Calculated properties

At the LAK on r2SCAN geometries level, an O atom (bonded to 2 In, 1 Ga and 1 Zn at 1.93 to 2.27 Å) (the higher in coupling of 2 such) in amorphous InGaZnO4 (pristine structure from quench run 6) (remark: such values missed their lab check; a learned potential made the glass) shows a ¹⁷O C_Q of 1.89 MHz.